DFT results

Calculations on monoclinic Ag₂In₂SO₃ in Pm with SevenNet-l3i5 (machine-learned potential) (remark: doubtful: the cell and its end members may not have kept one structure) yield an energy of mixing from AgInO2 and AgInS2 in the R-3m structure of 72.86 meV/atom.